Computed values

PBE run on PtBaSi (space group No. 198), V_Pt^×, relative to the pure elements, supercell of 24 atoms finished: ΔEf = 3.0 eV
MACE-MPA-0 (machine-learned potential) run on HfPt2Se6 (space group P-3m1), neutral O interstitial, 36-atom cell, from the pure elements (remark: doubtful: it includes the strain energy of another functional's geometry) finished: ΔEf = -0.9 eV
r2SCAN run on 15R-SiC (space group R3m), neutral Si vacancy (site 2 of 5), 70-atom cell, Si-rich finished: ΔEf = 8.1 eV
PET-MAD-S 1.6 (machine-learned potential) run on ThCr2Si2-type Rh2BaAs2, V_Ba^×, relative to the pure elements, supercell of 25 atoms finished: ΔEf = 2.7 eV
r2SCAN run on Ge3Si11 (space group No. 8), V_Si^× (site 10 of 11), in the germanium-rich limit, using a cell of 56 atoms finished: ΔEf = 3.9 eV
PET-OMat-S+D3(BJ) (machine-learned potential) run on ordered Ge1.5Si1.5N4 (space group No. 6), V_Ge^× (site 2 of 3), relative to the pure elements, supercell of 42 atoms finished: ΔEf = 9.0 eV
WC run on ordered AlP0.5As0.5 (space group No. 115), As_Al^×, relative to the pure elements, supercell of 32 atoms (remark: doubtful: it includes the strain energy of another functional's geometry) finished: ΔEf = 2.4 eV
r2SCAN run on Ti2ZrN3 (space group No. 164), H_i^×, relative to the pure elements, supercell of 24 atoms (remark: doubtful: it includes the strain energy of another functional's geometry) finished: ΔEf = 1.8 eV